At the DFT-LDA level, CaTiO3 perovskite with 2 Y on Ca sites and 1 calcium vacancy per 8 f.u. (lowest-energy ordering sampled, stress-free Pm structure, pseudocubic axes labeled so that a ≤ b ≤ c) (remark: not checked against measurements; the perovskite cell's tilts and polarity may come from its cation order) shows a mean bond angle at the anions that join octahedra of 151.7 degrees and a largest deviation of a cell angle from 90° of 1.5 degrees. At the r2SCAN+rVV10 level, perovskite-phase SrTiO3 with Ca occupying 5 of the Sr sites in 8 formula units (one quasi-random supercell, stress: none, space group: Pm, pseudocubic axes: a ≤ b ≤ c) (remark: not checked against measurements; the perovskite cell's tilts and polarity may come from its cation order) shows a mean bond angle at the anions that join octahedra of 159.3 degrees and a largest deviation of a cell angle from 90° of 0.3 degrees. According to DFT-LDA, perovskite AgNbO3 (stress-free, space group P21/c, pseudocubic axes a ≤ b ≤ c) (remark: not checked against measurements) has a mean bond angle at the anions that join octahedra of 155.4 degrees and a largest deviation of a cell angle from 90° of 1.6 degrees. According to DFT (PBEsol), perovskite SmScO3 (stress-free, space group Pnma, pseudocubic axes a ≤ b ≤ c) (remark: not checked against measurements) has a mean bond angle at the anions that join octahedra of 143.0 degrees and a largest deviation of a cell angle from 90° of 2.7 degrees. According to DFT (PBEsol), perovskite-phase SrTiO3 with Ca occupying 4 of the Sr sites in 8 formula units (one quasi-random cell, (001) film at -3% biaxial strain, space group P42mc, pseudocubic axes a ≤ b) (remark: not checked against measurements; the perovskite cell's tilts and polarity may come from its cation order; for one orientation of the dopants) has a mean bond angle at the anions that join octahedra of 158.5 degrees. According to r2SCAN+rVV10, PbHfO3 with the perovskite structure (SG R3c, σij = 0, pseudocubic a ≤ b ≤ c) (remark: not checked against measurements) has a mean bond angle at the anions that join octahedra of 162.3 degrees and a largest deviation of a cell angle from 90° of 0.2 degrees. According to DFT-LDA, RP-structured Ca3Zr2O7 (Cmc21 symmetry, no applied stress, a ≤ b in the frame of the ideal RP cell) (remark: not checked against measurements) has a mean bond angle at the anions that join octahedra of 144.8 degrees and a largest deviation of a cell angle from 90° of 1.9 degrees. At the DFT-LDA level, perovskite-phase BaTiO3 with Ca occupying 5 of the Ba sites in 8 formula units (a single unstressed quasirandom supercell of Pmm2 symmetry, pseudocubic cell edges a ≤ b ≤ c) (remark: not checked against measurements; the perovskite cell's tilts and polarity may come from its cation order) shows a mean bond angle at the anions that join octahedra of 162.7 degrees. At the DFT-LDA level, NdLuO3 with the perovskite structure (relaxed to zero stress, Pnma symmetry, referred to the pseudocubic cell with a ≤ b ≤ c) (remark: not checked against measurements) shows a mean bond angle at the anions that join octahedra of 140.3 degrees and a largest deviation of a cell angle from 90° of 2.5 degrees. According to DFT (PBEsol), perovskite BaTiO3 with 4 Ca for Ba in 8 formula units (one quasi-random cell, stress-free, space group Pmm2, pseudocubic axes a ≤ b ≤ c) (remark: not checked against measurements; the perovskite cell's tilts and polarity may come from its cation order) has a mean bond angle at the anions that join octahedra of 163.5 degrees. According to r2SCAN+rVV10, perovskite-phase SrHfO3 with Ca occupying 4 of the Sr sites in 8 formula units (one quasi-random supercell, stress: none, space group: Pm, pseudocubic axes: a ≤ b ≤ c) (remark: not checked against measurements; the perovskite cell's tilts and polarity may come from its cation order) has a mean bond angle at the anions that join octahedra of 151.4 degrees and a largest deviation of a cell angle from 90° of 1.0 degrees. At the DFT (PBEsol) level, LaErO3 with the perovskite structure (relaxed to zero stress, Pnma symmetry, referred to the pseudocubic cell with a ≤ b ≤ c) (remark: not checked against measurements) shows a mean bond angle at the anions that join octahedra of 140.1 degrees and a largest deviation of a cell angle from 90° of 1.9 degrees.